First-principles data

| Formula | Symmetry | System | Method | Result |
|---|---|---|---|---|
| Co2S | Cmcm | at 4 GPa | r²SCAN+D3(BJ) | longest distance from S to its first shell of neighbours 2.150 Å; change in volume -5.257 % |
| magnesium rhodium silicide (MgRhSi$_{2}$) | P2$_{1}$/m | - | PBEsol+DMFT | largest lasting moment of a d shell in the paramagnet 0.025 μB; largest instantaneous moment of a d shell 1.099 μB; mass enhancement of the quasiparticles 1.026 |